Computed values

Crystal & Symmetry & Case & Functional & Density of states within about 0.4 eV of the Fermi level [states/eV per atom] & Spin polarisation near the Fermi level [%] & Net spin moment of the cell [μB] & Largest spin moment on one atom [μB] \\
\hline
PuOsB2 & No. 62 & point defect Ta(Pu), 1 in 8 & rVV10 & 1.092 & 76.24 & 30.25 & 4.068 \\